| compound | system | theory | remark | result |
|---|---|---|---|---|
| chlorinated α-Al2O3(0001) (5.1 nm⁻² terminal Cl, 5.1 nm⁻² μ-OH) | reaction O-H* + SiH(NMe2)3 → O-SiH(NMe2)2* + HNMe2 (first ligand exchange), 1.37 nm² cell | RPBE//r²SCAN+rVV10 | r2SCAN+rVV10 missed its lab check on barriers; the path ends above the lowest product, and the step's own rise may be far lower | maximum uphill energy along the full pathway through desorption, from any state to any later one 4.81 eV |
| α-quartz SiO2(0001) with 9.7 OH per nm², all in geminal Si(OH)2 pairs | etch step (*O)2SiF2 + HF(g) + NH3(g) → (*O)SiF3 + *OH + NH3(g) (HF breaking the Si-O back bond, with NH3 as the proton's relay), 1.44 nm² cell | r²SCAN+rVV10 | this method missed its lab check on barriers; a barrierless path may exist; a better way to the gas may need less; a higher saddle may lie on the way; the saddle covers only a later part of the step | effective activation energy Ea,eff (largest uphill climb from any state to a later one, desorption included) 1.47 eV |
| Ru(10-10) with a terrace F coverage of 9.8 nm⁻² | etch step *RuO2 + *F → RuO2F(g) (the Ru is an adatom, and takes F from the terrace), 0.92 nm² cell | r²SCAN+rVV10 | not checked against measurements; r2SCAN+rVV10's magnetism here may be an artefact; the open-shell product is less sure | effective activation energy Ea,eff (largest uphill climb from any state to a later one, desorption included) 4.67 eV |
| H-terminated Si(110) (one H per surface Si atom) | etch step (*Si)(*SiH)2SiH → the surface without it + SiH2(g) (SiH2 leaving, with its neighbour's H), 1.25 nm² cell | HSE06-D3(BJ)//r²SCAN+rVV10 | r2SCAN+rVV10 missed its lab check on barriers; a spin crossing wasn't calculated; for the first to leave a perfect terrace; the products lie above the transition state; the saddle covers only part of the step | largest forward energy span between any two states of the reaction profile, including desorption 5.98 eV |